DFT results

Formula; System; Theory; Remark; Initial-state O 1s binding-energy shift (relative to its element's mean in the defect-free film) [eV]; Initial-state O 1s binding-energy shift (relative to the same atom without the defect) [eV]
amorphous InGaZnO4; "O atom (bonded to 2 In and 1 Ga; 2.48 Å from the defect) at interstitial H (charge -1; as H on metal; nearest metals In at 1.7 Å, Ga at 1.9 Å, Ga at 2.9 Å, In at 3.4 Å and In at 3.5 Å)"; DFT (r2SCAN); "not checked against measurements; a learned potential made the glass; usually not the lowest form at this charge; without the cell's charged background, about 0.2 eV higher per unit of positive charge; with the core hole its sign may differ"; -0.10; -0.22